C8H5NiS5 (space group P21), at 1.5 GPa / DFT (PBEsol) / largest spin moment on one atom 0.359 μB